{"formula": "KNa₃S₄O₁₀", "sg": "No. 6", "xc": "BLYP", "remark": "doubtful: it includes the strain energy of another functional's geometry", "alloy formation enthalpy from the P21/m parent compounds K₂S₂O₅ and Na₂S₂O₅ [meV atom⁻¹]": 6.042}